Relaxed structures from a DFT study of Pb on Zn's site in ZnO (P63mc)

They can include metastable forms and reference structures, such as a clean host or a free molecule. Learned potentials proposed many of the starting structures, and made any amorphous part.

A periodic cell (O150PbZn149, charge +2), relaxed in r2SCAN:
300
Lattice="16.1778 0 0 -8.0889 14.0103 0 0 0 15.6339" pbc="T T T"
Zn 0.001 1.873 -0.001
Zn 3.233 1.873 -0.001
Zn 6.471 1.868 0
Zn 12.941 1.868 0
Zn -1.613 4.669 -0.001
Zn 4.848 4.669 -0.001
Zn 8.083 4.653 0.019
Zn 11.329 4.653 0.019
Zn -3.225 7.466 0.035
Zn 0.003 7.469 -0.001
Zn 3.231 7.468 -0.001
Zn 6.46 7.466 0.035
Zn -1.601 10.278 0.019
Zn 1.617 10.275 0
Zn 4.835 10.278 0.019
Zn -6.472 13.089 0.035
Zn -3.224 13.09 0.019
Zn 6.458 13.09 0.019
Zn 9.706 7.385 0.096
Zn -4.778 10.318 0.096
Zn 8.012 10.318 0.096
O 0 1.866 1.972
O 3.234 1.866 1.972
O 6.469 1.869 1.972
O 9.706 1.872 1.97
O 12.943 1.869 1.972
O -1.62 4.672 1.972
O 1.617 4.67 1.968
O 4.854 4.672 1.972
O 8.09 4.681 1.986
O 11.322 4.681 1.986
O -3.244 7.477 1.999
O -0.003 7.473 1.972
O 3.237 7.473 1.972
O 6.478 7.477 1.999
O 9.706 7.479 2.028
O -4.86 10.271 2.028
O -1.628 10.27 1.986
O 1.617 10.273 1.972
O 4.862 10.27 1.986
O 8.094 10.271 2.028
O -6.472 13.068 1.999
O -3.245 13.07 1.986
O -0.004 13.075 1.97
O 3.238 13.075 1.97
O 6.479 13.07 1.986
Zn 1.617 0.942 2.61
Zn 4.852 0.939 2.606
Zn 8.089 0.934 2.599
Zn 11.323 0.934 2.599
Zn 14.56 0.939 2.606
Zn 0.001 3.737 2.6
Zn 3.233 3.737 2.6
Zn 6.466 3.734 2.606
Zn 9.706 3.732 2.611
Zn 12.945 3.734 2.606
Zn -1.611 6.534 2.61
Zn 1.617 6.537 2.6
Zn 4.846 6.534 2.61
Zn 0.003 9.338 2.606
Zn 3.231 9.338 2.606
Zn -1.615 12.145 2.611
Zn 1.617 12.143 2.599
Zn 4.849 12.145 2.611
Zn 8.079 6.531 2.654
Zn 11.333 6.531 2.654
Zn -3.225 9.336 2.654
Zn 6.459 9.336 2.654
Zn 9.706 9.34 2.682
Zn -4.853 12.154 2.654
Zn 8.087 12.154 2.654
O 1.617 0.934 4.584
O 4.851 0.934 4.58
O 8.088 0.935 4.573
O 11.324 0.935 4.573
O 14.561 0.934 4.58
O 0 3.737 4.575
O 3.234 3.737 4.575
O 6.469 3.738 4.58
O 9.706 3.736 4.584
O 12.943 3.738 4.58
O -1.618 6.538 4.584
O 1.617 6.538 4.575
O 4.853 6.538 4.584
O 8.094 6.542 4.623
O 11.318 6.542 4.623
O -3.242 9.344 4.623
O -0.002 9.339 4.58
O 3.236 9.339 4.58
O 6.477 9.344 4.623
O -4.854 12.136 4.623
O -1.618 12.143 4.584
O 1.617 12.142 4.573
O 4.852 12.143 4.584
O 8.089 12.136 4.623
O 9.706 9.341 4.65
Zn -0.001 1.873 5.206
Zn 3.235 1.873 5.206
Zn 6.472 1.867 5.201
Zn 9.706 1.863 5.202
Zn 12.94 1.867 5.201
Zn -1.615 4.668 5.206
Zn 1.617 4.67 5.202
Zn 4.849 4.668 5.206
Zn 8.087 4.657 5.214
Zn 11.325 4.657 5.214
Zn -3.225 7.466 5.224
Zn 0.004 7.471 5.206
Zn 3.231 7.471 5.206
Zn 6.459 7.466 5.224
Zn -1.606 10.28 5.214
Zn 1.617 10.276 5.201
Zn 4.84 10.28 5.214
Zn -6.472 13.09 5.224
Zn -3.225 13.084 5.214
Zn 0.004 13.079 5.202
Zn 3.23 13.079 5.202
Zn 6.46 13.084 5.214
Zn 9.706 7.468 5.267
Zn -4.85 10.277 5.267
Zn 8.085 10.277 5.267
O -0.001 1.87 7.184
O 3.235 1.87 7.184
O 6.473 1.867 7.179
O 9.706 1.865 7.179
O 12.939 1.867 7.179
O -1.617 4.669 7.184
O 1.617 4.67 7.181
O 4.851 4.669 7.184
O 8.088 4.661 7.192
O 11.324 4.661 7.192
O -3.227 7.467 7.203
O 0.001 7.472 7.184
O 3.233 7.472 7.184
O 6.461 7.467 7.203
O -1.61 10.279 7.192
O 1.617 10.277 7.179
O 4.844 10.279 7.192
O -6.472 13.087 7.203
O -3.228 13.082 7.192
O 0.002 13.078 7.179
O 3.232 13.078 7.179
O 6.463 13.082 7.192
O 9.706 7.477 7.263
O -4.858 10.272 7.263
O 8.093 10.272 7.263
Zn 4.855 0.945 7.805
Zn 8.089 0.934 7.803
Zn 11.323 0.934 7.803
Zn 14.557 0.945 7.805
Zn 1.617 0.953 7.815
Zn 0.003 3.738 7.808
Zn 3.232 3.738 7.808
Zn 6.462 3.729 7.805
Zn 9.706 3.723 7.808
Zn 12.95 3.729 7.805
Zn -1.602 6.529 7.815
Zn 1.617 6.535 7.808
Zn 4.836 6.529 7.815
Zn 8.064 6.517 7.805
Zn 11.348 6.517 7.805
Zn -3.205 9.331 7.805
Zn 0.01 9.337 7.805
Zn 3.224 9.337 7.805
Zn 6.44 9.331 7.805
Zn -1.607 12.149 7.808
Zn 1.617 12.144 7.803
Zn 4.841 12.149 7.808
Zn -4.847 12.174 7.805
Zn 8.081 12.174 7.805
Zn 9.706 9.34 7.865
O 1.617 0.944 9.797
O 4.852 0.945 9.785
O 8.088 0.934 9.783
O 11.324 0.934 9.783
O 14.56 0.945 9.785
O 0.002 3.738 9.788
O 3.232 3.738 9.788
O 6.46 3.732 9.785
O 9.706 3.732 9.789
O 12.952 3.732 9.785
O -1.61 6.534 9.797
O 1.617 6.535 9.788
O 4.844 6.534 9.797
O 8.064 6.52 9.8
O 11.348 6.52 9.8
O -3.208 9.328 9.8
O 0.008 9.334 9.785
O 3.226 9.334 9.785
O 6.442 9.328 9.8
O -1.615 12.145 9.789
O 1.617 12.142 9.783
O 4.849 12.145 9.789
O -4.85 12.173 9.8
O 8.085 12.173 9.8
O 9.706 9.34 9.948
Zn 9.706 7.393 10.299
Zn -4.785 10.314 10.299
Zn 8.02 10.314 10.299
Zn -0.004 1.877 10.414
Zn 3.238 1.877 10.414
Zn 6.475 1.866 10.408
Zn 9.706 1.859 10.41
Zn 12.937 1.866 10.408
Zn 8.079 4.636 10.405
Zn 11.333 4.636 10.405
Zn -1.612 4.663 10.414
Zn 1.617 4.67 10.412
Zn 4.846 4.663 10.414
Zn -3.214 7.459 10.417
Zn 0.009 7.47 10.414
Zn 3.225 7.47 10.414
Zn 6.448 7.459 10.417
Zn -1.584 10.284 10.405
Zn 1.617 10.28 10.408
Zn 4.818 10.284 10.405
Zn -6.472 13.103 10.417
Zn -3.211 13.101 10.405
Zn 0.008 13.081 10.41
Zn 3.227 13.081 10.41
Zn 6.445 13.101 10.405
O -0.003 1.865 12.396
O 3.237 1.865 12.396
O 6.478 1.864 12.387
O 9.706 1.859 12.389
O 12.934 1.864 12.387
O 8.088 4.634 12.388
O 11.324 4.634 12.388
O -1.622 4.67 12.396
O 1.617 4.67 12.392
O 4.857 4.67 12.396
O 9.706 7.346 12.372
O -3.25 7.48 12.407
O -0.003 7.476 12.396
O 3.237 7.476 12.396
O 6.484 7.48 12.407
O -4.745 10.337 12.372
O -1.587 10.292 12.388
O 1.617 10.283 12.387
O 4.821 10.292 12.388
O 7.979 10.337 12.372
O -6.472 13.061 12.407
O -3.205 13.095 12.388
O 0.007 13.081 12.389
O 3.227 13.081 12.389
O 6.439 13.095 12.388
Zn 8.092 0.932 13.023
Zn 11.32 0.932 13.023
Zn 1.617 0.957 13.027
Zn 4.865 0.959 13.027
Zn 14.547 0.959 13.027
Zn 0.003 3.738 13.021
Zn 3.232 3.738 13.021
Zn 6.455 3.714 13.027
Zn 9.706 3.706 13.033
Zn 12.957 3.714 13.027
Zn -1.599 6.527 13.027
Zn 1.617 6.535 13.021
Zn 4.833 6.527 13.027
Zn 0.027 9.338 13.027
Zn 3.207 9.338 13.027
Pb 9.706 9.34 12.969
Zn 1.617 12.147 13.023
Zn -1.592 12.158 13.033
Zn 4.826 12.158 13.033
Zn 7.998 6.435 13.06
Zn 11.414 6.435 13.06
Zn -3.101 9.314 13.06
Zn 6.335 9.314 13.06
Zn -4.809 12.272 13.06
Zn 8.044 12.272 13.06
O 1.617 0.924 15.001
O 4.85 0.932 15.002
O 8.086 0.935 15
O 11.326 0.935 15
O 14.562 0.932 15.002
O -0.001 3.736 14.996
O 3.235 3.736 14.996
O 6.471 3.74 15.002
O 9.706 3.745 15.007
O 12.941 3.74 15.002
O -1.628 6.544 15.001
O 1.617 6.539 14.996
O 4.862 6.544 15.001
O 8.093 6.549 15.012
O 11.319 6.549 15.012
O -3.247 9.339 15.012
O -0.004 9.339 15.002
O 3.239 9.339 15.002
O 6.482 9.339 15.012
O -4.861 12.133 15.012
O -1.626 12.138 15.007
O 1.617 12.14 15
O 4.86 12.138 15.007
O 8.095 12.133 15.012
O 9.706 9.34 15.074
Zn 9.706 1.865 15.631
Zn 1.617 4.67 15.628
Zn 0.002 13.078 15.631
Zn 3.232 13.078 15.631

A periodic cell (O150PbZn149, charge +1, net moment 1 μB), relaxed in r2SCAN:
300
Lattice="16.1778 0 0 -8.0889 14.0103 0 0 0 15.6339" pbc="T T T"
Zn -0.01 1.879 0.01
Zn 3.234 1.872 0.019
Zn 6.479 1.879 0.01
Zn -1.62 4.67 0.001
Zn 1.619 4.674 -0.001
Zn 4.85 4.674 -0.001
Zn 8.089 4.67 0.001
Zn -3.232 7.459 0.01
Zn 0.003 7.473 -0.001
Zn 6.466 7.473 -0.001
Zn 9.701 7.459 0.01
Zn -1.616 10.273 0.019
Zn 1.618 10.271 -0.001
Zn 4.85 10.271 -0.001
Zn 8.084 10.273 0.019
Zn 0.012 13.08 0.01
Zn 3.234 13.078 0.001
Zn 6.456 13.079 0.01
Zn -4.855 10.197 0.1
Zn -6.54 13.115 0.1
Zn -3.169 13.115 0.1
O 0.002 1.867 1.982
O 3.234 1.864 1.991
O 6.466 1.867 1.982
O 9.704 1.868 1.971
O 12.942 1.868 1.971
O -1.62 4.67 1.975
O 1.617 4.67 1.974
O 4.852 4.67 1.974
O 8.088 4.67 1.975
O 11.323 4.672 1.971
O -3.236 7.476 1.982
O -0.001 7.473 1.974
O 3.234 7.473 1.973
O 6.47 7.473 1.974
O 9.704 7.476 1.982
O -4.855 10.263 2.046
O -1.623 10.277 1.991
O 1.616 10.274 1.974
O 4.852 10.274 1.974
O 8.091 10.277 1.99
O -6.483 13.082 2.046
O -3.227 13.082 2.046
O -0.004 13.074 1.982
O 3.234 13.077 1.975
O 6.472 13.074 1.982
Zn 8.09 0.936 2.606
Zn 11.323 0.936 2.6
Zn 14.556 0.936 2.606
Zn 1.614 0.953 2.646
Zn 4.855 0.953 2.645
Zn -0.002 3.741 2.605
Zn 3.234 3.743 2.606
Zn 6.47 3.741 2.605
Zn 9.707 3.736 2.6
Zn 12.939 3.736 2.6
Zn -1.615 6.536 2.605
Zn 1.618 6.539 2.603
Zn 4.851 6.539 2.603
Zn 8.084 6.536 2.605
Zn 11.323 6.535 2.606
Zn -3.222 9.329 2.645
Zn 0.005 9.337 2.606
Zn 3.234 9.339 2.603
Zn 6.464 9.337 2.606
Zn 9.691 9.329 2.645
Zn -4.855 12.142 2.646
Zn -1.602 12.136 2.645
Zn 1.621 12.14 2.605
Zn 4.848 12.141 2.605
Zn 8.07 12.136 2.645
O 1.615 0.936 4.616
O 4.853 0.936 4.616
O 8.09 0.936 4.58
O 11.323 0.934 4.576
O 14.557 0.936 4.58
O 0 3.738 4.58
O 3.234 3.74 4.58
O 6.468 3.738 4.58
O 9.705 3.737 4.576
O 12.941 3.737 4.576
O -1.617 6.539 4.58
O 1.617 6.539 4.579
O 4.851 6.539 4.578
O 8.085 6.538 4.58
O 11.323 6.536 4.58
O -3.236 9.339 4.616
O 0.002 9.339 4.58
O 3.234 9.34 4.578
O 6.466 9.339 4.58
O 9.704 9.339 4.615
O -4.855 12.143 4.624
O -1.617 12.143 4.616
O 1.618 12.141 4.58
O 4.851 12.141 4.58
O 8.086 12.143 4.615
Zn -0.013 1.876 5.213
Zn 3.234 1.882 5.219
Zn 6.481 1.876 5.213
Zn 9.709 1.87 5.205
Zn 12.937 1.87 5.205
Zn -1.621 4.67 5.204
Zn 1.616 4.674 5.208
Zn 4.852 4.674 5.208
Zn 8.089 4.67 5.204
Zn 11.323 4.666 5.205
Zn -3.236 7.459 5.213
Zn 0.001 7.471 5.208
Zn 3.234 7.473 5.207
Zn 6.467 7.47 5.208
Zn 9.704 7.459 5.213
Zn -4.855 10.272 5.239
Zn -1.607 10.268 5.219
Zn 1.62 10.273 5.208
Zn 4.849 10.273 5.208
Zn 8.076 10.268 5.219
Zn -6.475 13.078 5.239
Zn -3.235 13.078 5.239
Zn 0.011 13.082 5.213
Zn 3.234 13.078 5.204
Zn 6.458 13.083 5.213
O -0.011 1.874 7.189
O 3.234 1.881 7.194
O 6.479 1.874 7.188
O 9.708 1.87 7.181
O 12.938 1.87 7.181
O -1.621 4.669 7.181
O 1.616 4.672 7.186
O 4.852 4.672 7.185
O 8.089 4.669 7.181
O 11.323 4.667 7.181
O -3.236 7.461 7.188
O 0.001 7.472 7.185
O 3.234 7.472 7.184
O 6.468 7.471 7.185
O 9.705 7.461 7.188
O -4.855 10.275 7.227
O -1.608 10.268 7.194
O 1.618 10.274 7.185
O 4.85 10.273 7.185
O 8.077 10.268 7.194
O -6.472 13.076 7.227
O -3.237 13.076 7.227
O 0.009 13.082 7.188
O 3.234 13.079 7.181
O 6.46 13.082 7.189
Zn 8.096 0.939 7.812
Zn 11.323 0.935 7.808
Zn 14.55 0.939 7.812
Zn 1.611 0.957 7.797
Zn 4.857 0.957 7.797
Zn -0.003 3.745 7.81
Zn 3.234 3.75 7.819
Zn 6.471 3.744 7.809
Zn 9.706 3.736 7.808
Zn 12.94 3.736 7.808
Zn -1.613 6.533 7.809
Zn 1.618 6.54 7.812
Zn 4.85 6.54 7.812
Zn 8.081 6.533 7.809
Zn 11.323 6.529 7.812
Zn -3.22 9.325 7.797
Zn 0.01 9.334 7.819
Zn 3.234 9.338 7.812
Zn 6.458 9.334 7.819
Zn 9.688 9.325 7.797
Zn -4.855 12.143 7.837
Zn -1.597 12.136 7.797
Zn 1.624 12.14 7.809
Zn 4.844 12.14 7.809
Zn 8.065 12.135 7.797
O 8.09 0.936 9.791
O 11.323 0.935 9.786
O 14.556 0.936 9.791
O 1.614 0.965 9.781
O 4.855 0.965 9.781
O -0.001 3.746 9.787
O 3.234 3.745 9.798
O 6.469 3.746 9.787
O 9.705 3.736 9.786
O 12.941 3.736 9.786
O -1.611 6.534 9.787
O 1.618 6.54 9.79
O 4.85 6.54 9.79
O 8.079 6.534 9.787
O 11.323 6.535 9.791
O -3.212 9.323 9.781
O 0.006 9.336 9.798
O 3.234 9.338 9.79
O 6.462 9.336 9.798
O 9.68 9.323 9.781
O -1.592 12.13 9.781
O 1.624 12.137 9.787
O 4.844 12.137 9.787
O 8.06 12.13 9.781
O -4.855 12.143 9.865
Zn -4.855 10.213 10.316
Zn -6.526 13.107 10.316
Zn -3.184 13.107 10.317
Zn -0.017 1.885 10.41
Zn 3.234 1.883 10.416
Zn 6.485 1.885 10.41
Zn 9.71 1.871 10.415
Zn 12.936 1.871 10.415
Zn -1.623 4.669 10.413
Zn 1.614 4.676 10.418
Zn 4.855 4.676 10.418
Zn 8.091 4.669 10.413
Zn 11.323 4.664 10.415
Zn -3.23 7.451 10.41
Zn 0.003 7.467 10.418
Zn 3.234 7.472 10.415
Zn 6.466 7.467 10.418
Zn 9.698 7.451 10.41
Zn -1.606 10.267 10.416
Zn 1.623 10.274 10.418
Zn 4.845 10.274 10.418
Zn 8.075 10.267 10.416
Zn 0.021 13.082 10.41
Zn 3.234 13.081 10.413
Zn 6.447 13.081 10.41
O -4.855 10.07 12.327
O -6.649 13.179 12.327
O -3.06 13.179 12.327
O -0.035 1.9 12.39
O 3.234 1.861 12.405
O 6.504 1.9 12.39
O 9.713 1.873 12.392
O 12.933 1.873 12.392
O -1.625 4.667 12.391
O 1.617 4.671 12.398
O 4.852 4.671 12.398
O 8.094 4.667 12.391
O 11.323 4.661 12.392
O -3.226 7.427 12.39
O 9.695 7.427 12.39
O 0 7.472 12.398
O 3.234 7.472 12.394
O 6.469 7.472 12.398
O -1.626 10.278 12.405
O 1.617 10.274 12.398
O 4.851 10.274 12.398
O 8.094 10.278 12.405
O 0.043 13.09 12.39
O 3.234 13.084 12.39
O 6.425 13.09 12.39
Zn 8.106 0.945 13.026
Zn 11.323 0.937 13.024
Zn 14.54 0.945 13.026
Zn 1.572 1.033 13.043
Zn 4.896 1.033 13.043
Zn 9.708 3.735 13.024
Zn 12.938 3.735 13.024
Zn -0.01 3.762 13.03
Zn 3.234 3.75 13.027
Zn 6.478 3.762 13.03
Zn -1.601 6.518 13.03
Zn 1.621 6.541 13.024
Zn 4.848 6.541 13.024
Zn 8.07 6.518 13.03
Zn 11.323 6.517 13.026
Zn -3.174 9.253 13.042
Zn 0.011 9.334 13.027
Zn 3.234 9.336 13.024
Zn 6.458 9.334 13.026
Zn 9.642 9.253 13.043
Pb -4.855 12.142 13.026
Zn -1.511 12.132 13.043
Zn 1.643 12.137 13.03
Zn 4.826 12.137 13.03
Zn 7.98 12.132 13.043
O 1.617 0.928 15.01
O 4.851 0.928 15.01
O 8.083 0.932 15.004
O 11.323 0.933 15.001
O 14.563 0.932 15.004
O 0.001 3.738 15.006
O 3.234 3.728 15.004
O 6.468 3.738 15.006
O 9.704 3.737 15.002
O 12.942 3.737 15.001
O -1.617 6.54 15.005
O 1.617 6.539 15.001
O 4.851 6.539 15.001
O 8.085 6.54 15.006
O 11.323 6.544 15.004
O -3.242 9.345 15.009
O -0.008 9.345 15.004
O 3.234 9.34 15.001
O 6.477 9.345 15.004
O 9.711 9.344 15.009
O -1.625 12.145 15.01
O 1.617 12.14 15.006
O 4.852 12.14 15.005
O 8.094 12.145 15.009
O -4.855 12.143 15.234
Zn 9.707 1.87 15.629
Zn 12.939 1.87 15.629
Zn 11.323 4.668 15.629
Zn 3.234 7.473 15.632

A periodic cell (O150PbZn149), relaxed in r2SCAN:
300
Lattice="16.1778 0 0 -8.0889 14.0103 0 0 0 15.6339" pbc="T T T"
Zn -0.007 1.876 0.002
Zn 3.235 1.862 0.006
Zn 6.477 1.876 0.002
Zn -1.62 4.669 0.002
Zn 1.621 4.672 -0.001
Zn 4.849 4.672 -0.001
Zn 8.09 4.669 0.002
Zn -3.233 7.463 0.002
Zn 0.003 7.474 -0.001
Zn 3.235 7.472 0.002
Zn 6.467 7.474 -0.001
Zn 9.703 7.463 0.002
Zn -1.623 10.277 0.006
Zn 1.617 10.27 -0.001
Zn 4.853 10.27 -0.001
Zn 8.093 10.277 0.006
Zn 0.009 13.078 0.002
Zn 3.235 13.079 0.002
Zn 6.46 13.078 0.002
Zn -4.854 10.208 0.103
Zn -6.529 13.11 0.103
Zn -3.179 13.11 0.103
O -0.002 1.874 1.978
O 3.235 1.869 1.984
O 6.472 1.874 1.978
O 9.706 1.868 1.971
O 12.941 1.868 1.971
O -1.62 4.669 1.977
O 1.617 4.673 1.975
O 4.853 4.673 1.975
O 8.09 4.669 1.977
O 11.324 4.67 1.971
O -3.232 7.468 1.978
O 0.001 7.471 1.975
O 3.235 7.472 1.978
O 6.468 7.471 1.975
O 9.702 7.468 1.978
O -1.618 10.274 1.984
O 1.619 10.273 1.975
O 4.851 10.273 1.975
O 8.087 10.274 1.984
O 0.005 13.075 1.978
O 3.235 13.079 1.977
O 6.465 13.075 1.978
O -4.854 10.238 2.065
O -6.503 13.094 2.065
O -3.205 13.094 2.065
Zn 8.09 0.935 2.6
Zn 11.324 0.936 2.601
Zn 14.557 0.935 2.6
Zn 1.613 0.96 2.639
Zn 4.857 0.96 2.639
Zn -0.001 3.742 2.604
Zn 3.235 3.743 2.602
Zn 6.471 3.742 2.604
Zn 9.708 3.735 2.601
Zn 12.939 3.735 2.601
Zn -1.614 6.535 2.604
Zn 1.618 6.539 2.606
Zn 4.851 6.539 2.606
Zn 8.084 6.535 2.604
Zn 11.324 6.536 2.6
Zn -3.216 9.324 2.639
Zn 0.005 9.337 2.602
Zn 3.235 9.339 2.606
Zn 6.465 9.337 2.602
Zn 9.686 9.324 2.639
Zn -4.854 12.142 2.592
Zn -1.594 12.133 2.639
Zn 1.622 12.14 2.604
Zn 4.847 12.14 2.604
Zn 8.064 12.133 2.639
O 1.614 0.944 4.611
O 4.856 0.944 4.611
O 8.093 0.937 4.576
O 11.324 0.934 4.578
O 14.555 0.937 4.576
O 0 3.74 4.579
O 3.235 3.745 4.577
O 6.47 3.74 4.579
O 9.706 3.736 4.578
O 12.941 3.736 4.578
O -1.614 6.537 4.579
O 1.618 6.539 4.582
O 4.851 6.539 4.582
O 8.084 6.537 4.579
O 11.324 6.533 4.576
O -3.229 9.333 4.611
O 0.007 9.336 4.577
O 3.235 9.339 4.582
O 6.463 9.336 4.577
O 9.699 9.333 4.611
O -4.854 12.142 4.589
O -1.608 12.14 4.611
O 1.621 12.14 4.579
O 4.849 12.14 4.579
O 8.078 12.14 4.611
Zn -0.013 1.876 5.211
Zn 3.235 1.883 5.213
Zn 6.483 1.876 5.211
Zn 9.709 1.87 5.208
Zn 12.939 1.87 5.208
Zn -1.62 4.669 5.207
Zn 1.617 4.672 5.211
Zn 4.853 4.672 5.211
Zn 8.089 4.669 5.207
Zn 11.324 4.667 5.208
Zn -3.236 7.458 5.211
Zn 0.001 7.471 5.211
Zn 3.235 7.472 5.211
Zn 6.469 7.471 5.211
Zn 9.706 7.458 5.211
Zn -4.854 10.276 5.209
Zn -1.605 10.267 5.213
Zn 1.619 10.273 5.211
Zn 4.851 10.273 5.211
Zn 8.075 10.267 5.213
Zn -6.47 13.075 5.209
Zn -3.238 13.075 5.209
Zn 0.012 13.083 5.211
Zn 3.235 13.078 5.207
Zn 6.458 13.083 5.211
O -0.013 1.875 7.184
O 3.235 1.884 7.184
O 6.483 1.875 7.184
O 9.709 1.87 7.183
O 12.939 1.87 7.183
O -1.62 4.669 7.183
O 1.617 4.672 7.187
O 4.852 4.672 7.187
O 8.09 4.669 7.183
O 11.324 4.667 7.183
O -3.236 7.458 7.184
O 0.001 7.471 7.187
O 3.235 7.472 7.188
O 6.469 7.471 7.187
O 9.706 7.458 7.184
O -4.854 10.273 7.196
O -1.605 10.266 7.184
O 1.619 10.273 7.187
O 4.851 10.273 7.187
O 8.075 10.266 7.184
O -6.473 13.077 7.196
O -3.235 13.077 7.196
O 0.012 13.084 7.184
O 3.235 13.078 7.183
O 6.458 13.084 7.184
Zn 8.094 0.937 7.816
Zn 11.324 0.934 7.812
Zn 14.554 0.937 7.816
Zn 1.614 0.95 7.786
Zn 4.856 0.95 7.786
Zn -0.002 3.741 7.814
Zn 3.235 3.745 7.823
Zn 6.471 3.741 7.814
Zn 9.706 3.736 7.812
Zn 12.941 3.736 7.812
Zn -1.614 6.535 7.814
Zn 1.618 6.539 7.816
Zn 4.852 6.539 7.816
Zn 8.084 6.535 7.814
Zn 11.324 6.532 7.816
Zn -3.224 9.329 7.786
Zn 0.007 9.336 7.823
Zn 3.235 9.339 7.816
Zn 6.463 9.336 7.823
Zn 9.694 9.329 7.786
Zn -4.854 12.142 7.816
Zn -1.603 12.137 7.786
Zn 1.622 12.141 7.814
Zn 4.848 12.141 7.814
Zn 8.073 12.137 7.786
O 8.089 0.935 9.792
O 11.324 0.935 9.789
O 14.558 0.935 9.792
O 1.616 0.967 9.761
O 4.854 0.967 9.761
O -0.001 3.744 9.789
O 3.235 3.745 9.8
O 6.47 3.744 9.789
O 9.707 3.736 9.789
O 12.941 3.736 9.789
O -1.611 6.534 9.789
O 1.618 6.539 9.793
O 4.851 6.539 9.793
O 8.081 6.534 9.789
O 11.324 6.537 9.792
O -3.208 9.323 9.761
O 0.007 9.336 9.8
O 3.235 9.339 9.793
O 6.463 9.336 9.8
O 9.678 9.323 9.761
O -4.854 12.142 9.819
O -1.589 12.127 9.761
O 1.624 12.138 9.789
O 4.846 12.138 9.789
O 8.059 12.127 9.761
Zn -4.854 10.222 10.326
Zn -6.517 13.102 10.326
Zn -3.191 13.102 10.326
Zn -0.006 1.877 10.415
Zn 3.235 1.873 10.415
Zn 6.476 1.877 10.415
Zn 9.708 1.869 10.419
Zn 12.94 1.869 10.419
Zn -1.621 4.669 10.417
Zn 1.614 4.673 10.421
Zn 4.855 4.673 10.421
Zn 8.091 4.669 10.417
Zn 11.324 4.668 10.419
Zn -3.231 7.463 10.415
Zn 0 7.468 10.421
Zn 3.235 7.472 10.418
Zn 6.469 7.468 10.421
Zn 9.701 7.463 10.415
Zn -1.614 10.272 10.415
Zn 1.621 10.275 10.421
Zn 4.849 10.275 10.421
Zn 8.084 10.272 10.415
Zn 0.009 13.076 10.415
Zn 3.235 13.079 10.417
Zn 6.46 13.076 10.415
O -4.854 10.003 12.284
O -6.707 13.212 12.284
O -3.001 13.212 12.284
O -0.039 1.914 12.391
O 3.235 1.865 12.402
O 6.508 1.914 12.391
O 9.714 1.873 12.395
O 12.934 1.873 12.395
O -1.623 4.667 12.393
O 1.62 4.675 12.401
O 4.85 4.675 12.401
O 8.093 4.667 12.393
O 11.324 4.661 12.395
O -3.215 7.416 12.391
O 9.685 7.416 12.391
O 0.005 7.472 12.401
O 3.235 7.472 12.396
O 6.465 7.472 12.401
O -1.621 10.276 12.402
O 1.62 10.27 12.401
O 4.85 10.27 12.401
O 8.091 10.276 12.402
O 0.058 13.086 12.391
O 3.235 13.082 12.393
O 6.412 13.086 12.391
Zn 8.098 0.94 13.019
Zn 11.324 0.935 13.023
Zn 14.549 0.94 13.019
Zn 1.572 1.007 13.028
Zn 4.898 1.007 13.028
Zn 3.235 3.742 13.026
Zn 9.707 3.735 13.023
Zn 12.94 3.735 13.023
Zn -0.007 3.763 13.032
Zn 6.476 3.763 13.032
Zn -1.598 6.519 13.032
Zn 1.622 6.541 13.028
Zn 4.847 6.541 13.028
Zn 8.068 6.519 13.032
Zn 11.324 6.527 13.019
Zn -3.195 9.264 13.028
Zn 0.004 9.337 13.026
Zn 3.235 9.334 13.028
Zn 6.465 9.337 13.026
Zn 9.665 9.264 13.028
Zn -1.532 12.145 13.028
Zn 1.644 12.134 13.032
Zn 4.826 12.134 13.032
Zn 8.002 12.145 13.028
Pb -4.854 12.142 13.07
O 1.613 0.929 15.007
O 4.857 0.929 15.007
O 8.086 0.933 15.002
O 11.324 0.933 15.003
O 14.561 0.933 15.002
O 0.001 3.741 15.01
O 3.235 3.729 15.006
O 6.469 3.741 15.01
O 9.705 3.737 15.003
O 12.943 3.737 15.003
O -1.613 6.537 15.01
O 1.619 6.539 15.005
O 4.851 6.539 15.005
O 8.083 6.537 15.01
O 11.324 6.54 15.002
O -3.242 9.339 15.007
O -0.007 9.344 15.006
O 3.235 9.338 15.005
O 6.477 9.344 15.006
O 9.712 9.339 15.007
O -1.621 12.148 15.007
O 1.621 12.138 15.01
O 4.849 12.138 15.01
O 8.09 12.148 15.007
O -4.854 12.142 15.391
Zn 9.707 1.868 15.627
Zn 12.941 1.868 15.627
Zn 11.324 4.669 15.627
